Calculated properties

1. YPtAl5 [P4/mmm]: r²SCAN reflectance (450 nm) 51 %, reflectance (550 nm) 55 %, reflectance (633 nm) 51 %, reflectance (650 nm) 51 %